Simulation summary

crystal	case	functional	remark	log₁₀ of the net reaction rate per surface site (s⁻¹) at 150 °C, side reactions ignored	log₁₀ of the net reaction rate per surface site (s⁻¹) at 250 °C, side reactions ignored	log₁₀ of the net reaction rate per surface site (s⁻¹) at 350 °C, side reactions ignored	log₁₀ of the net reaction rate per surface site (s⁻¹) at 450 °C, side reactions ignored
amorphous Si3N4 with 4.3 NH2 and 4.3 NH per 100 Å² of surface	reaction NH2* + MeSO3H → O3SMe* + NH3 (MeSO3H = methanesulfonic acid), 1.16 nm² cell, gas at 10 Pa	transition-state theory on rev-vdW-DF2//r2SCAN+rVV10	this method missed its lab check on sticking probabilities; its edge-sharing tetrahedra may be unusually reactive; one patch of a glass that a learned potential made; the slab has a lower form	3.7	2.9	2.2	1.8